First-principles data

When P_As (site 1 of 3) in Ba2AuCu3As4 (C222, No. 21) (site fraction 1/12) is calculated with hybrid DFT (HSE06), the density of states within about 0.4 eV of the Fermi level is 0.289 states/eV per atom.
When Pt_Pd⁰ (site 3 of 5) in PtPd12Bi3 (P4/mmm, No. 123) (32-atom host supercell) is calculated with DFT-PBEsol, the density of states within about 0.4 eV of the Fermi level is 0.796 states/eV per atom.
We ran WC on Y4BiS3 (Cmmm) and found that its density of states within about 0.4 eV of the Fermi level is 0.391 states/eV per atom.
When Ru_Cu (site 2 of 2) in Cu3AsSe4 (I-42m, No. 121) (site fraction 1/12) is calculated with DFT (r2SCAN), the density of states within about 0.4 eV of the Fermi level is 0.387 states/eV per atom.
When Y6Rh5Ga (Immm, No. 71) is calculated with hybrid DFT (HSE06), the density of states within about 0.4 eV of the Fermi level is 0.443 states/eV per atom.
We ran DFT (r2SCAN) on Hf substituting for Zr in Zr2VFe3 (R-3m) (1 in 8) (remark: doubtful) and found that its density of states within about 0.4 eV of the Fermi level is 0.767 states/eV per atom, its spin polarisation near the Fermi level is 19.86 %, its net spin moment of the cell is 15.77 μB and its largest spin moment on one atom is 2.450 μB.
When GeSb3 (R-3m) is calculated with DFT-PBEsol, the density of states within about 0.4 eV of the Fermi level is 0.395 states/eV per atom, the elastic constant C11 is 82.31 GPa, the elastic constant C12 is 49.81 GPa, the elastic constant C13 is 25.88 GPa, the elastic constant C33 is 44.18 GPa and the elastic constant C44 is -10.22 GPa.
When Nb_Hf in Hf4Co7Ge6 (Im-3m, No. 229) (site fraction 1/8) is calculated with DFT (r2SCAN) (remark: doubtful: the cells may be in different spin or electronic states, so their differences needn't come from the stated change), the density of states within about 0.4 eV of the Fermi level is 0.462 states/eV per atom.
When V_Au⁰ (next to 6 Au and 8 Sc) in Sc4Au3Ge (R-3m, No. 166) (32-atom host supercell) is calculated with DFT (r2SCAN) (remark: doubtful: the average over energy may be far from the value at the Fermi level itself, and can even change the other way), the density of states within about 0.4 eV of the Fermi level is 0.742 states/eV per atom.
We ran EV93 on La_Ca (8-fold site) in Ca3RhZn3 (P-1, No. 2) (site fraction 1/12) and found that its density of states within about 0.4 eV of the Fermi level is 0.608 states/eV per atom.
When V_Ni⁰ (site 3 of 5) in Mn2FePdNi8 (Amm2, No. 38) (24-atom host supercell) is calculated with HSE12 (remark: doubtful: the cells may be in different spin or electronic states, so their differences needn't come from the stated change), the density of states within about 0.4 eV of the Fermi level is 0.202 states/eV per atom, the spin polarisation near the Fermi level is -6.15 %, the net spin moment of the cell is 36.52 μB and the largest spin moment on one atom is 4.165 μB.
We ran DFT (LDA) on Al substituting for In in Ag5InSn (C2/c) (1 in 4) and found that its density of states within about 0.4 eV of the Fermi level is 0.261 states/eV per atom.
When CuMn2Se4 (Fd-3m, No. 227) is calculated with DFT-PBEsol, the density of states within about 0.4 eV of the Fermi level is 0.645 states/eV per atom, the spin polarisation near the Fermi level is -36.37 % and the largest spin moment on one atom is 2.561 μB.
When Si_Ni⁰ in Mg2Ni3Si (R-3m, No. 166) (24-atom host supercell) is calculated with SCAN, the density of states within about 0.4 eV of the Fermi level is 0.427 states/eV per atom.
When SrZn3Ga9 (P-1) is calculated with hybrid DFT (HSE06), the density of states within about 0.4 eV of the Fermi level is 0.295 states/eV per atom.
When Re substituting for Ti in TiRh3 (Pm-3m) (25% Re) is calculated with SCAN, the density of states within about 0.4 eV of the Fermi level is 0.617 states/eV per atom.